DFT results

monoclinic Ag2HgGeSe3Te in Cm, No. 8, (010) surface plane, thickness t = 8.4 Å by DFT-LDA -> theoretical bandgap 1.10 eV
Rh3Sn in Fmmm by HSE12 -> theoretical bandgap 0.00 eV
Sr2HfPbO6 in P21/c by TASK -> theoretical bandgap 3.33 eV
monoclinic BaTiS4 in C2/c, No. 15, (001) surface plane, thickness t = 11.1 Å by HISS -> theoretical bandgap 2.65 eV
tetragonal CaZn2GaSi in I-4m2, No. 119, (100) surface plane, thickness t = 6.0 Å by DFT-LDA -> theoretical bandgap 0.00 eV
monoclinic SnPb5SeTe3S2 in Pm, No. 6 by hybrid DFT (HSE06) -> theoretical bandgap 0.43 eV
monoclinic SrPSe3 in P21/c, No. 14, (110) surface plane, thickness t = 9.2 Å by DFT (PBEsol) (remark: doubtful: the gap is so narrow that the bands may be crossed or inverted) -> theoretical bandgap 0.02 eV
Pd3Sn4 in R-3m by mTASK -> theoretical bandgap 0.00 eV